First-principles data

DFT (PBE) gives an AlGa2P2As(11-20) slab [P3m1, trigonal] (film 7.9 angstroms in thickness) an ionization energy of 5.34 eV.

PBEsol+D3(BJ) gives a sheet of triarsenic acid [P-1, triclinic] (number of layers: 1) an electron affinity of 4.02 eV.

DFT (PBEsol) gives In2Sc3YP3N3 [C2/m, monoclinic] (remark: doubtful: the cell and its end members may not have kept one structure) an energy of mixing from YSc3In2N6 and YSc3In2P6 in the C2/m structure of 232.6 meV/atom.

PET-OMat-S (machine-learned potential) gives Pd3Rh2Fe5 [P4/mmm, tetragonal] a shear modulus (Hill average) of 67.45 GPa, a Young's modulus (Hill average) of 174.8 GPa, an elastic constant C11 of 242.8 GPa, an elastic constant C12 of 35.36 GPa, an elastic constant C13 of 133.8 GPa and an elastic constant C33 of 230.2 GPa.